a-Si3N4 with an areal density of 4.3 per nm² for NH2 and 4.3 per nm² for NH, reaction [CHO2]* + MoO2Cl2 → Cl* + [CHO2]MoO2Cl at a full inhibitor layer of HCOOH (bound by HCOOH + NH2* → CHO2* + NH3; 4.3 per nm²), 1.16 nm² cell
functional: optB88-vdW//r²SCAN+rVV10
remark: not checked against measurements; from a constrained structure, not a true saddle; its edge-sharing tetrahedra may be unusually reactive; one patch of a glass that a learned potential made; the slab has a lower form
saddle-point energy relative to the isolated reactants: -0.46 eV
energy barrier with respect to the adsorbed state: 0.49 eV